## KLiS [P4/nmm]
hybrid DFT (HSE06) results
calculated smallest direct gap: 4.20 eV

## LiScSiAs [P4/nmm]
linear response in PBEsol results
electron-phonon coupling constant: 0.68

## aluminium orthovanadate [Cmm2]
the Bethe-Salpeter equation (on r2SCAN's bands) results
Eb^BSE (lowest singlet exciton): 0.827 eV
splitting between the lowest singlet and the lowest bright exciton: 632 meV
total oscillator strength f_tot of the first bright exciton: 0.34 per nm³
polarization-maximized oscillator strength of the lowest bright excitonic transition: 1.0 per nm³
E(S1) − E(T1): 85.5 meV

## zinc orthosilicate [I-4]
DFT (r2SCAN) results
density ρ: 4.36 g/cm³
E_coh per atom: 4.90 eV atom⁻¹
experiment: Zn2SiO4 (willemite, R-3): density = 4 g/cm³